Calculated properties

compound, space group, case, functional, remark, result, expt.
HfTi3CN2, No. 1, -0.8% uniaxial deformation along [100], r2SCAN meta-GGA, -, DOS near EF (about ±0.4 eV) 0.333 states/eV per atom; energy difference ΔE with respect to the unstrained lattice 0.760 meV/atom; σ_uniaxial (tensile > 0) -2.664 GPa, -
W2GeSn3, Cm, -, r2SCAN meta-GGA, -, lattice parameter along the a axis 9.584 Å; lattice constant b 3.513 Å; lattice parameter c 7.065 Å; mass density 11.95 g/cc; avg. NN distance rNN 2.788 Å; angle between the a and c axes of the conventional cell 111.5 °, -
Ga5Al3Sb8, No. 38, -, PET-OMAD-S (machine-learned potential), -, V/N 28.7 Å³ per atom, -
Mg2Ga2O5, No. 194, constrained to the Mg2In2O5 lattice, TASK, -, optical reflectance for 589 nm light 8.343 %; 589 nm refractive index 1.812; extinction coefficient at 589 nm 0.000; 193 nm refractive index 1.844; extinction coefficient at 193 nm 0.379, -
Hf6PtSn, P3, -, r2SCAN meta-GGA, -, DOS near EF (about ±0.4 eV) 0.780 states/eV per atom; ΔE vs. Pm-3 order -32.15 meV/atom, -
CdSnS2, Amm2, -, rVV10, -, V/N 24.0 Å³ per atom, -
Sr2PdPtAu2Al4, No. 38, -, HSE06 hybrid DFT, -, V/N 21.0 Å³ per atom, -
RhGa2Al6, No. 189, -, HSE06 hybrid DFT, -, V/N 16.4 Å³ per atom, -
MgSnCl6, No. 149, -, PBEsol+D3, -, elastic stiffness c33 72.18 GPa; elastic stiffness c44 24.28 GPa; νH 0.281; polycrystalline longitudinal elastic wave velocity vl 4.704 km s⁻¹; polycrystalline shear wave velocity 2.596 km s⁻¹; Debye temperature ΘD from the average sound velocity 305.5 K, -
Hf2WCo3AlGe2, No. 6, constrained to the Ti2WCo3AlGe2 lattice, HSE03, -, DOS near EF (about ±0.2 eV) 0.274 states/eV per atom, -
magnesium oxide (MgO), No. 221, 12 GPa, optB88-vdW, -, average electron effective mass 0.28 m_e, -
Ca2CdPSb, No. 36, -0.5% uniaxial deformation along [100], DFT (PBEsol), doubtful, average electron effective mass 0.28 m_e, -
Sc4GeTe3, No. 221, "Immm configuration, 50% heteroatomic pairs", r2SCAN meta-GGA, -, computed VBM–CBM gap 0.00 eV, -
Al2Ti2O7, No. 12, -, r2SCAN meta-GGA, -, mass density 3.461 g/cc; avg. NN distance rNN 1.816 Å; lattice parameter along the a axis 6.183 Å; lattice constant b 8.174 Å; lattice parameter c 5.107 Å; angle between the a and c axes of the conventional cell 103.4 °, -
CuAl2O4, Fd-3m, +0.5% uniaxial strain along [001], DFT (PBEsol), -, magnetization M 0.14 Bohr magnetons per atom, -
Ba2Zn2PSbO, Cm, -, SevenNet-0+D3(BJ) (machine-learned potential), doubtful: it relaxed to a cell whose proportions differ from the given one's by over 8%, arithmetic mean of the Voigt and Reuss shear moduli 15.91 GPa; polycrystalline Young's modulus (Hill) 42.37 GPa; νH 0.332; polycrystalline longitudinal elastic wave velocity vl 3.339 km s⁻¹; polycrystalline shear wave velocity 1.676 km s⁻¹; Debye temperature ΘD from the average sound velocity 193.9 K, -
HfZrTiS6, No. 8, -, r2SCAN+D3(BJ), -, lattice parameter along the a axis 13.15 Å; lattice constant b 3.571 Å; lattice parameter c 8.482 Å; mass density 4.405 g/cc; avg. NN distance rNN 2.479 Å; angle between the a and c axes of the conventional cell 105.2 °, -
V2Mn3Al, No. 65, -, r2SCAN meta-GGA, doubtful, E_form -0.33 eV atom⁻¹, -
C8H20AsLiO4, No. 15, 3 GPa, HSE06+D3(BJ), -, largest atomic spin magnetic moment 0.767 Bohr magnetons, -
AlAsSiS, No. 156, -, PET-OMAD-S+D3(BJ) (machine-learned potential), doubtful: it relaxed to a cell whose proportions differ from the given one's by over 8%, elastic stiffness c44 16.31 GPa; νH 0.244, -
PtCo2Ni2Al5, No. 160, -, PET-OMat-S (machine-learned potential), without LO-TO splitting, top zone-centre optical mode 338 1/cm, -
ZrTiWTe6, P-31c, -, DFT-LDA, -, DOS near EF (about ±0.4 eV) 0.618 states/eV per atom, -
GaBP2, No. 115, constrained to the GaBAs2 lattice, SCAN, -, computed VBM–CBM gap 1.05 eV, -
TiFeSi, P63/mmc, -, PET-OMat-S (machine-learned potential), -, elastic stiffness c44 15.04 GPa; νH 0.422; polycrystalline longitudinal elastic wave velocity vl 5.846 km s⁻¹; polycrystalline shear wave velocity 2.143 km s⁻¹; Debye temperature ΘD from the average sound velocity 308.4 K, -
C52H62Si2, P-1, at 1.5 GPa, r2SCAN+D3(BJ), -, computed VBM–CBM gap 0.59 eV, -
V5Ru4Co, No. 123, "(001) in-plane biaxial strain of -2.25%, no out-of-plane cell relaxation", DFT (PBEsol), -, magnetization M 0.16 Bohr magnetons per atom, -
HfTiPtS6, No. 8, -, BEEF-vdW, doubtful, average electron effective mass 0.78 m_e, -
Zr2Si, I4/mcm, +1.5% uniaxial strain along [001], HSE06 hybrid DFT, -, computed VBM–CBM gap 0.00 eV, "unstrained Zr2Si (tetragonal, I4/mcm): band gap 0 eV (metallic, no gap)"
Mn4FeIr3, No. 139, -, rev-vdW-DF2, -, DOS near EF (about ±0.2 eV) 0.806 states/eV per atom; DOS spin polarization near EF 71.44 %; largest atomic spin magnetic moment 2.913 Bohr magnetons, -
Ta4ZrFe5, No. 123, 6 GPa, r2SCAN+rVV10, -, computed VBM–CBM gap 0.00 eV, -
CsS3Br, No. 160, constrained to the CsS3Cl lattice, DFT (PBEsol), -, computed VBM–CBM gap 1.56 eV, -
GeSiC, No. 164, -1.2% (0001) biaxial strain, r2SCAN+rVV10, -, perpendicular strain ε⊥ along the (0001) normal 0.147 %, -